First-principles data

VSe2 in P-6m2, No. 187, 2D sheet, 1-layer by r2SCAN+D3(BJ) → ionisation energy 5.89 eV
Cs3AuO in P63/mmc, (10-10) surface, 13.4 Å film by DFT-r2SCAN → ionisation energy 2.93 eV
CsBH4 in F-43m, (001) surface, 10.8 Å film by r2SCAN+D3(BJ) → ionisation energy 6.70 eV
Cs2MoO2S2 in C2/c, No. 15, (001) slab, 13.1 Å thin film by DFT-r2SCAN → ionisation energy 5.75 eV
BiAlO3 in Pcca, No. 54, (001) slab, 19.6 Å thin film by DFT-PBEsol → ionisation energy 5.89 eV
LiLa2O3H in Immm, No. 71, (010) slab, 9.3 Å thin film by DFT-HSE06 → ionisation energy 4.28 eV
KHBr2 in P63/mmc, No. 194, (11-20) slab, 7.7 Å thin film by HSEsol → ionisation energy 7.02 eV
Tl2MnSiSe4 in I-42m, No. 121, (100) slab, 4.0 Å thin film by HISS (remark: not the ground state) → ionisation energy 6.03 eV
KRhSe2 in P-3m1, No. 164, (10-10) slab, 6.6 Å thin film by TASK → ionisation energy 4.21 eV
CaHgO2 in P63/mmc, No. 194, (11-20) slab, 7.1 Å thin film by SOGGA → ionisation energy 4.72 eV
Cs3Au2Br in P4/mmm, (101) surface, 8.0 Å film by DFT (LDA) → ionisation energy 3.47 eV
alpha-cristobalite SiO2 in P41212, (001) surface, 12.3 Å film by DFT-PBEsol → ionisation energy 8.07 eV; vs expt.: SiO2 (amorphous): ionisation energy = 9.4 eV
cubic CaZrF6, (001) slab, 8.5 Å thin film by DFT (LDA) → ionisation energy 9.78 eV
SrAc2S2H4 in I4/mmm, (100) surface, 4.2 Å film by vdW-DF-cx → ionisation energy 4.24 eV
CrAlF6 in R-3, No. 148, (11-20) slab, 12.4 Å thin film by DFT-PBEsol → ionisation energy 7.47 eV
In2Sb4Se4Te5 in Cm, No. 8, 2D sheet, 1-layer by HSEsol → ionisation energy 5.50 eV
LaO3 in Cmcm, No. 63, (001) slab, 8.3 Å thin film by DFT-HSE06 → ionisation energy 5.26 eV
TlGeI3 in Pnma, No. 62, (010) slab, 8.6 Å thin film by DFT-r2SCAN → ionisation energy 5.87 eV
Ba2CaTeO6 in Fm-3m, No. 225, (110) slab, 11.8 Å thin film by r2SCAN+SOC → ionisation energy 5.53 eV
Cd4ZnS4Se in Imm2, (010) surface, 8.1 Å film by DFT-HSE06 → ionisation energy 6.37 eV
Rb2CaZn2Se4 in C2/m, No. 12, (010) slab, 8.2 Å thin film by DFT-r2SCAN → ionisation energy 4.24 eV
Mg2ZnO3, film, in (001) orientation,, ~13 Å slab cut parallel to {100} of the cubic parent structure, with Cd occupying the outermost Zn sites by DFT-r2SCAN → ionisation energy 3.12 eV
Ag2ClBr in I-42d, No. 122, (110) slab, 4.2 Å thin film by DFT-PBEsol → ionisation energy 6.03 eV
In4AlN2As3 in R3m, No. 160, (11-20) slab, 5.9 Å thin film by DFT-r2SCAN → ionisation energy 5.12 eV
ZrTaN3 in Pnma, (100) surface, 11.4 Å film by DFT (LDA) → ionisation energy 5.63 eV
SrSn5Te6 in C2/m, No. 12, (010) slab, 20.2 Å thin film by r2SCAN+rVV10 → ionisation energy 4.87 eV
Ac2S2Te in P-3m1, No. 164, (10-11) slab, 11.1 Å thin film by DFT-PBEsol → ionisation energy 2.87 eV
CdHg4STe4 in Imm2, No. 44, (100) slab, 9.0 Å thin film by DFT-r2SCAN → ionisation energy 5.32 eV
MgAg2TeSe4 in Imma, No. 74, (110) slab, 5.6 Å thin film by DFT-HSE06 → ionisation energy 5.30 eV
ScBr2I in C2/m, No. 12, 2D sheet, 2-layer-thick film by r2SCAN+D3(BJ) → ionisation energy 7.06 eV
Co2P2O7 in C2/m, No. 12, (110) slab, 15.0 Å thin film by DFT-PBEsol (remark: doubtful: the cell isn't fully relaxed) → ionisation energy 5.73 eV
LaOH in F-43m, (110) surface, 9.9 Å film by DFT (LDA) → ionisation energy 4.55 eV